{"compound": "amorphous TiB₂ with one Ti atom replaced by Be", "system": "site-averaged", "method": "RPBE on r2SCAN geometries", "remark": "not checked against measurements; a learned potential made the glass; some hops end in hardly any well; sites were chosen for an easy hop of the host's atom", "barrier to hop into a neighbouring Ti vacancy [eV]": 0.46}
{"compound": "amorphous TiSi with one Ti atom replaced by Pt", "system": "site-averaged", "method": "RPBE on r2SCAN geometries", "remark": "not checked against measurements; a learned potential made the glass; sites were chosen for an easy hop of the host's atom", "barrier to hop into a neighbouring Ti vacancy [eV]": 0.55}
{"compound": "Ga on Ti's site in amorphous Ti35Al15N50", "system": "mean over sites", "method": "PBEsol on r2SCAN geometries", "remark": "not checked against measurements; a learned potential made the glass; some hops don't start from their lowest state; only 2 sites gave a value; sites were chosen for an easy hop of the host's atom", "barrier to hop into a neighbouring Ti vacancy [eV]": 0.39}